Calculated properties

Ti-Rh-Au compound Ti2Rh3Au (P2/m, monoclinic) by r2SCAN → mean interatomic distance between gold and its 12 nearest neighbouring atoms 2.739 Å